Computed values

YGaK2O4 (P2/m), in the K2GaInO4 lattice / MACE-MPA-0 (machine-learned potential) / min. optical phonon freq. at Γ (imag. as negative): 66.29 cm-1